Computed values

amorphous In-Ga-Zn oxide (In:Ga:Zn = 1:4:1), Ga atom (bonded to 4 O; to 5 O without the defect; 3.66 Å from the defect) at an O vacancy (charge 0; the missing O was bonded to 3 Ga; nearest metals Ga at 1.4 Å, Ga at 1.7 Å, Ga at 2.0 Å, Ga at 3.3 Å and Ga at 3.7 Å) by r²SCAN (remark: such values missed their lab check; a learned potential made the glass; includes a lasting rearrangement of the glass) → C_Q(⁷¹Ga) 15.8 MHz, EFG asymmetry parameter η 0.56
amorphous In-Ga-O with In:Ga = 1:5, Ga atom (bonded to 4 O; 3.85 Å from the defect) at an O vacancy holding one H (charge -1; as H on metal; the missing O was bonded to 1 In and 2 Ga; nearest metals In at 1.9 Å, Ga at 2.0 Å, Ga at 2.8 Å, Ga at 3.5 Å and Ga at 3.6 Å) by r²SCAN (remark: such values missed their lab check; a learned potential made the glass; it may ionize in a larger cell; metals trap two of the electrons, and in HSE06 such forms are almost never as stable as charge +1) → C_Q(⁷¹Ga) -11.8 MHz, EFG asymmetry parameter η 0.63
amorphous In-Ga oxide (In:Ga = 1:2), Ga atom (bonded to 4 O at 1.79 to 1.89 Å), defect-free, quenched sample 8 by HSE06 on r2SCAN geometries (remark: such values missed their lab check; a learned potential made the glass) → C_Q(⁷¹Ga) -14.9 MHz
amorphous In-Ga-O with In:Ga = 1:1, Ga atom (neighbours O at 1.95, 1.95, 1.97 and 1.97 Å; H at 1.55 Å; nearest metal In at 2.82 Å; 1.55 Å from the defect) at interstitial H (charge -1; as H on metal; nearest metals Ga at 1.5 Å, In at 2.0 Å, In at 2.8 Å, Ga at 3.1 Å and In at 3.5 Å) by LAK on r2SCAN geometries (remark: such values missed their lab check; a learned potential made the glass; usually not the lowest form at this charge) → C_Q(⁷¹Ga) -30.2 MHz, EFG asymmetry parameter η 0.63